First-principles data

anatase (titanium dioxide), Al_{Ti} center, charge +1, spin 1, about Cs symmetry, nucleus: O with 3 Ti at 1.91 to 2.02 Å, 2.71 Å from the atom with the most spin, mean of 2 alike | DFT-HSE06 (remark: a lower, rearranged state exists) | net p-electron spin within the atom's projector augmented-wave sphere 0.047 electrons
zincblende indium phosphide [F4̄3m], Sn_{P} center, charge state -1 | DFT-PBEsol | diagonal element of the isotropic on-site force-constant matrix of Sn 10.7 eV/Å²
H–I bond cleavage in adsorbed HI on Cu(111), leaving H* and I* | RPBE//rev-vdW-DF2 (remark: not checked against measurements) | ΔEr (each adsorbed species calculated separately) -1.44 eV
clean alpha-Al₂O₃ (0001), ordered monolayer of the phosphonic acid C11H25O3P (R-PO(OH)2 → RPO3H* + H*, R = undecyl, H* on a surface anion), molecules packed at 3.41 per nm², 2 to a cell | rev-vdW-DF2 (remark: protons moved, so the layer isn't quite the equation's product; includes a rearrangement of the surface) | number of gauche defects in the chains 0 per cell | mean molecule–substrate bond count 2 per molecule | mean O_ads–Al_surf bond length 1.79 Å
gaseous PbBr⁻, triplet, anion of: lead monobromide | PBE0-D3(BJ)//ωB97X-D3(BJ) (remark: the singlet is spin-contaminated, so the true gap is probably about twice this) | singlet–triplet electronic energy gap (ES − ET) 0.24 eV
Mg on W's site in free-standing monolayer 2H-WS2 | r2SCAN+rVV10 with spin–orbit coupling (remark: such values missed their lab check) | (1−/2−) charge transition level above the VBM 1.85 eV | (1−/2−) charge transition level below the CBM -0.14 eV | absolute (-1/-2) transition level (vacuum level = 0) -3.87 eV
zirconium diboride [P6/mmm], Al diffusion via vacancies, Zr-substitutional, in a pair with V_Zr, rich limits at Δμi = 0 or zero vacancy formation energy, whichever is reached first, without other compounds | optB86b-vdW on r2SCAN geometries (remark: the same calculation in r2SCAN missed its lab check; may not be converged with the cell's size; diffusion in real samples may be far faster) | diffusion activation energy at the equilibrium vacancy concentration under Zr-rich conditions 10.26 eV | diffusion activation energy at the equilibrium vacancy concentration under B-rich conditions 7.11 eV
a-InGaZnO (In:Ga:Zn = 1:3:6), In atom (neighbours O at 2.07, 2.10, 2.21, 2.21 and 2.21 Å; nearest metal Ga at 3.01 Å; 4.43 Å from the defect) at an O vacancy (charge +1; the missing O was bonded to 1 Ga and 3 Zn; nearest metals Zn at 1.7 Å, Zn at 1.7 Å, Zn at 2.5 Å, Ga at 2.8 Å and Zn at 3.1 Å) | HSE06 on r2SCAN geometries (remark: a learned potential made the glass; this form is never the stable one in HSE06) | s-orbital spin population in the atom's PAW sphere 0.001 electrons | α minus β p-electron population in the atom's PAW sphere 0.000 electrons | l = 2 spin population in the atom's PAW augmentation sphere 0.000 electrons
monoclinic ZrO2 [P21/c], Bi on Zr's site, in its lowest form at each charge | DFT-HSE06 (remark: not checked against measurements) | hydrostatic strain-induced shift in formation energy for charge state q = +1 at ΔV/V = -1.5%, with EF at the valence band maximum 40 meV | hydrostatic strain-induced shift in formation energy for charge state q = +1 at ΔV/V = +1.5%, with EF at the valence band maximum -65 meV | strain-induced shift in formation energy under -2% in-plane biaxial strain on (001), q = +1, EF = E_VBM -100 meV | strain-induced shift in formation energy under +2% in-plane biaxial strain on (001), q = +1, EF = E_VBM -9 meV | formation energy change ΔE_form at the VBM for defect charge +1 (uniaxial stress ∥ [100], -1% strain) -25 meV | formation energy change ΔE_form at the VBM for defect charge +1 (uniaxial stress ∥ [100], +1% strain) 20 meV
Ti substitutional at the Se site of freestanding single-layer 2H-WSe₂ | dielectric-dependent range-separated hybrid r2SCAN (remark: such values missed their lab check) | (1+/0) charge transition level above the VBM 0.48 eV | (1+/0) charge transition level below the CBM 2.10 eV | absolute (+1/0) transition level (vacuum level = 0) -5.29 eV | (0/1−) charge transition level above the VBM 2.31 eV | (0/1−) charge transition level below the CBM 0.26 eV | absolute (0/-1) transition level (vacuum level = 0) -3.45 eV
polar orthorhombic (Pca21) Hf0.5Zr0.5O2 with Zn on 6.25% of the cation sites and compensating vacancies on 3.12% of the O sites, stress-free, one quasi-random Hf15Zr15Zn2O62 cell, single domain, axis 1 the long one and 3 along the polarization as counted from fluorite | DFT-r2SCAN (remark: not checked against measurements) | piezoelectric charge constant d33 -0.7 pm/V | piezoelectric charge constant d31 -2.6 pm/V | piezoelectric charge constant d32 -2.3 pm/V | piezoelectric charge constant d15 -0.9 pm/V | piezoelectric charge constant d24 9.5 pm/V | d33,f (clamped film, along c) -2.15 pm/V
[Ga(H₂O)₆]³⁺ + CH₃O₃S⁻ ⇌ [Ga(CH₃O₃S)(H₂O)₅]²⁺ + H₂O in water, ligand, in any protonation state: methanesulfonate | r2SCAN-D4/SMD//B3LYP-D4 with 12 explicit outer waters (remark: the same calculation in ωB97M-V/SMD missed its lab check; the method's mean absolute error on like measurements is 1.9 log units) | binding constant expressed as log10 K at 25 °C 0.9